CuSbAs<sub>2</sub> in I-42d / r2SCAN+rVV10 / intensity reflection coefficient at 450 nm 46 % / intensity reflection coefficient at 550 nm 45 % / intensity reflection coefficient at 633 nm 46 % / intensity reflection coefficient at 650 nm 46 %
Ba3Ti20O40 in C2/m / r2SCAN+U / shortest Ti–O distance 1.87 Å / shortest Ba–O distance 2.76 Å
Y<sub>2</sub>Sc<sub>4</sub>Ga<sub>3</sub>N<sub>3</sub> in C2/c / DFT-r2SCAN / mean Bader atomic volume of yttrium 16.0 Å3 / mean Bader atomic volume of scandium 10.4 Å3 / mean Bader atomic volume of gallium 26.2 Å3 / mean Bader atomic volume of nitrogen 14.9 Å3
InCrSbF<sub>6</sub> in P1 / r2SCAN+U+rVV10 / E_above_hull 259 meV atom⁻¹ / D<sub>calc</sub> 4.66 g/cc / formation energy with SOC -2.339 eV per atom
SmGa in Cmcm / DFT-r2SCAN / interband imaginary permittivity ε″ at 3 eV 11 / interband imaginary permittivity ε″ at 5 eV 12
Au8Sn2Si in C2/m / DFT-HSE06 / calculated electronic band gap 0.00 eV
HfCoP in Pnma / DFT-r2SCAN / stiffness coefficient c<sub>44</sub> 145 GPa / stiffness coefficient c<sub>55</sub> 138 GPa / stiffness coefficient c<sub>66</sub> 156 GPa
Pd5AuBi4 in I4 / DFT-r2SCAN (remark: elastically unstable) / D<sub>calc</sub> 12.4 g/cc
LaMgCu in P-62m / DFT-r2SCAN / spectral width of the hyperbolic regime 0.00 eV / average interband ε₂ between 800 and 2500 nm 44
BiSc6S4 in Cmcm / DFT-r2SCAN / ω<sub>p</sub> 2.46 eV / rms Fermi velocity ⟨v_F²⟩^(1/2) 3.11 ×10⁵ m/s / resistivity–mean free path product (ρλ) 27.8 ×10⁻¹⁶ Ω m² / lowest Drude plasma frequency 1.86 eV / largest principal plasma frequency 3.05 eV / figure of merit ρλ along the optimal transport axis 19.4 ×10⁻¹⁶ Ω m²
YTi<sub>4</sub>Ir<sub>5</sub> in P4/mmm / DFT-r2SCAN / total magnetic moment per atom 0.03 μB/atom
SrAuIn<sub>5</sub> in P4/mmm / DFT-r2SCAN / EFG V<sub>zz</sub> (Sr) 1.36 ×10²¹ V/m² / (V<sub>xx</sub> − V<sub>yy</sub>)/V<sub>zz</sub> at the Sr site 0.00 / magnitude of C<sub>Q</sub>(Sr) 10.0 MHz / highest Sr NQR frequency 1.67 MHz
Ba8Sb4OF2 in I4/mmm / r2SCAN+rVV10 / calculated lowest direct bandgap 0.65 eV / calculated E<sub>gap</sub> with SO coupling 0.47 eV
LaAg<sub>3</sub>Au in P2<sub>1</sub>/m / DFT-r2SCAN / V/N 21.5 A^3/atom
La<sub>2</sub>Rh<sub>4</sub>ZnAs<sub>3</sub> in P-4m2 / DFT-r2SCAN / shortest Rh–As distance 2.43 Å / shortest Rh–Zn distance 2.48 Å / shortest La–As distance 3.24 Å
La<sub>2</sub>Au<sub>4</sub>Zn<sub>3</sub>Ge in P-4m2 / DFT-r2SCAN / bulk modulus B 97 GPa
PbMgI<sub>4</sub> in C2/m / r2SCAN+rVV10 shifted to the HSE06 gap / long-wavelength refractive index 2.28 / ε<sub>∞</sub> 5.22 / refractive index at a wavelength of 589 nm 2.42 / optical birefringence (λ → ∞) 0.133 / birefringence (λ = 589 nm) 0.168 / Abbe no. 12
AgZn<sub>8</sub>Ga<sub>2</sub> in C2/m / DFT-r2SCAN / mean Bader atomic volume of silver 18.9 Å3 / mean Bader atomic volume of zinc 15.3 Å3 / mean Bader atomic volume of gallium 18.0 Å3
CaMg<sub>5</sub>Sn<sub>6</sub> in Immm / DFT-r2SCAN / unscreened free-electron (Drude) plasma energy 7.57 eV / minimum principal-axis bare plasma energy ħω_p,min 5.94 eV / energy of the lowest-lying plasmon 12.71 eV / plasmonic figure of merit −ε′/ε″ at 633 nm 0.68 / solar absorptance of an opaque sample 23 % / fraction of daylight transmitted by a 10-nm-thick film 22 %
TlBe<sub>2</sub>PuF<sub>8</sub> in R-3 / DFT-r2SCAN / calculated electronic band gap 1.03 eV
Sc<sub>6</sub>AsP<sub>3</sub>S<sub>2</sub> in C2/m / DFT-r2SCAN / volume-specific absorption cross-section σ<sub>abs</sub>/V of a small sphere in H₂O (400–700 nm) 12 μm²/μm³ / volume-specific absorption cross-section σ<sub>abs</sub>/V of a small sphere in H₂O (700–1350 nm) 14 μm²/μm³
TlIn<sub>2</sub>PaSe<sub>4</sub> in P2/m / r2SCAN+rVV10 / magnitude of the Pa spin magnetic moment with spin-orbit coupling 0.57 μ_B / total spin magnetic moment with spin-orbit coupling 0.72 μB per formula unit
Ca<sub>5</sub>AuSi<sub>2</sub> in I4/mcm / DFT-r2SCAN / intensity reflection coefficient at 450 nm 49 % / intensity reflection coefficient at 550 nm 41 % / intensity reflection coefficient at 633 nm 40 % / intensity reflection coefficient at 650 nm 41 %
Ir<sub>3</sub>InGa<sub>2</sub> in P4/mmm / DFT-r2SCAN / wavelength at the reflectance minimum 430 nm / reflectivity at the dip 39 %